At the optB88-vdW level, Li9P2N (R-3m) shows a directionally averaged hole effective mass (harmonic mean) of 0.946 m₀. At the PET-OMAD-S (machine-learned potential) level, neutral V$_{Cd}$ in CdKCl$_{3}$ (No. 221) (40-atom supercell, referenced to the pure elements) shows a ΔE$_{f}$ of 3.68 eV.